Computed values

B substituting for C at an intrinsic stacking fault (ISF) on (111) in SiC (silicon carbide) (F4̄3m) (charge -1) was studied in r²SCAN, where its boron Bader net charge at the nearest site to the fault plane equals -2.93 e, its nearest-neighbor distance of B on the site nearest the fault plane equals 1.907 Å, its QTAIM charge of B at a site remote from the fault equals -2.93 e and its d_NN(B) far from the fault equals 1.907 Å.
B on In's site at the coherent twin boundary on (111) in InAs (F-43m) (a rotation twin, charge 0) was studied in r²SCAN, where its boron Bader net charge at the nearest site to the fault plane equals 0.24 e, its nearest-neighbor distance of B on the site nearest the fault plane equals 2.188 Å, its QTAIM charge of B at a site remote from the fault equals 0.24 e, its d_NN(B) far from the fault equals 2.184 Å and its relaxation volume far from the fault equals -38.2 Å³.
A B atom (in BF2; bonded to 2 F, and to O of the surface) of reacted BF3 (split into BF2 (on O) and F (on Si)) on amorphous SiO2 with 4.1 OH per nm² (coverage 0.69 per nm²) was studied in r²SCAN on r²SCAN+rVV10 geometries (remark: one small patch, and a learned potential made the glass; the surface is metastable, as it has a lower form; other products may be lower), where its initial-state Bader charge of B (no core hole) equals 2.43 e, its B Bader charge (core-hole state, incl. hole charge) equals 2.36 e and its Bader electron gain ΔN of the adsorbate in response to core ionization (overestimates the transferred charge) equals 0.53.
Within r²SCAN, a C-on-N substitution in h-boron nitride (P6₃/mmc) (at the measured lattice, charge -1, atom: B with 1 C at 1.46 Å and 2 N at 1.47 Å, 1.5 Å from the defect) is found to have a ground-state partial charge on boron from Bader analysis of 2.10 e and a defect-induced change in the Bader charge on boron of -0.12 e.
Within r²SCAN on r²SCAN+rVV10 geometries, a B atom (in BCl2; bonded to 2 Cl, and to O of the surface) of reacted BCl3 (split into BCl2HO (with OH from the slab, with no bond to the surface) and Cl (on Si)) on Si(100)-(2×1), with one OH and one H on each dimer, and every OH on the same side of the row (coverage 0.85 per nm²) (remark: other products may be lower) is found to have an initial-state Bader charge of B (no core hole) of 2.18 e, a B Bader charge (core-hole state, incl. hole charge) of 1.20 e and a Bader electron gain ΔN of the adsorbate in response to core ionization (overestimates the transferred charge) of 0.49.
A substitutional P atom neighboring a substitutional B atom in diamond-cubic germanium (Fd3̄m) (at the measured lattice, charge 0, atom: B with 1 P at 2.06 Å and 3 Ge at 2.17 Å, part of the defect) was studied in r²SCAN, where its ground-state partial charge on boron from Bader analysis equals -0.06 e.
Within r²SCAN on r²SCAN+rVV10 geometries, a B atom (bonded to O and 3 Ir of the surface) of reacted BH3 (split into B (on Ir and O), 2 × H (on Ir) and OH (with O from the slab, with no bond to the surface)) on (2×2) phase of fcc-site O on Ir(111) at 1/4 ML coverage (coverage 0.98 per nm²) (remark: other products may be lower) is found to have an initial-state Bader charge of B (no core hole) of 1.23 e, a B Bader charge (core-hole state, incl. hole charge) of 0.42 e and a Bader electron gain ΔN of the adsorbate in response to core ionization (overestimates the transferred charge) of 1.81.
Within RPBE, interstitial B (Bᵢ) diffusion in Co (cobalt) (Fm3̄m) (ferromagnetic, at the highest saddle for diffusion in three dimensions, B next to 6 Co) is found to have a Bader charge on B of -0.12 e, a boron atomic volume V from Bader partitioning of 7.0 Å³, a B site moment, m(B) of 0.11 μ_B and a total magnetic moment change ΔM with respect to the pristine host of -2.5 μ_B.
Within r²SCAN on r²SCAN+rVV10 geometries, a B atom (in BCl; bonded to Cl, and to 4 W of the surface) of reacted BCl3 (split into BCl (on W) and 2 × Cl (on W)) on bare W(110) (coverage 0.88 per nm²) (remark: other products may be lower) is found to have an initial-state Bader charge of B (no core hole) of 0.03 e, a B Bader charge (core-hole state, incl. hole charge) of -0.83 e and a Bader electron gain ΔN of the adsorbate in response to core ionization (overestimates the transferred charge) of 1.41.
Within r²SCAN on r²SCAN+rVV10 geometries, a B atom (bonded to 3 H, and to 3 Ru of the surface) of intact adsorbed BH3 on pristine Ru(0001) (coverage 0.99 per nm²) is found to have an initial-state Bader charge of B (no core hole) of 1.10 e, a B Bader charge (core-hole state, incl. hole charge) of -0.42 e and a Bader electron gain ΔN of the adsorbate in response to core ionization (overestimates the transferred charge) of 1.08.
Within r²SCAN, B trapped at a vacancy in Al (Fm-3m) (B next to 5 Al) is found to have a Bader charge on B of -3.13 e and a boron atomic volume V from Bader partitioning of 23.4 Å³.
B on Si's site at the stacking fault on (0001) in TaSi2 (P6222) (with a shift of 1/6[2-1-10]) was studied in r²SCAN, where its boron Bader net charge at the nearest site to the fault plane equals -0.82 e, its nearest-neighbor distance of B on the site nearest the fault plane equals 2.297 Å, its QTAIM charge of B at a site remote from the fault equals -0.78 e, its d_NN(B) far from the fault equals 2.426 Å and its relaxation volume far from the fault equals -5.5 Å³.
B on Al's site at the intrinsic stacking fault on (111) in AlAs (F-43m) (charge 0) was studied in r²SCAN, where its boron Bader net charge at the nearest site to the fault plane equals 0.28 e, its nearest-neighbor distance of B on the site nearest the fault plane equals 2.175 Å, its QTAIM charge of B at a site remote from the fault equals 0.27 e, its d_NN(B) far from the fault equals 2.176 Å and its relaxation volume far from the fault equals -20.8 Å³.
Within r²SCAN on r²SCAN+rVV10 geometries, a B atom (bonded to 3 F, and to O of the surface) of intact adsorbed BF3 on clean amorphous InGaZnO₄ (coverage 0.86 per nm²) (remark: one small patch, and a learned potential made the glass) is found to have an initial-state Bader charge of B (no core hole) of 2.45 e, a B Bader charge (core-hole state, incl. hole charge) of 2.29 e and a Bader electron gain ΔN of the adsorbate in response to core ionization (overestimates the transferred charge) of 0.46.
Within r²SCAN, B at a vacancy trap on the Ni sublattice of NiSi (nickel monosilicide) (Pnma) (B next to 4 Si and 1 Ni) is found to have a Bader charge on B of -1.74 e and a boron atomic volume V from Bader partitioning of 13.2 Å³.
Within r²SCAN, the B interstitial in Ti (titanium) (P6₃/mmc) (most stable site, B next to 6 Ti) is found to have a Bader charge on B of -2.10 e and a boron atomic volume V from Bader partitioning of 15.0 Å³.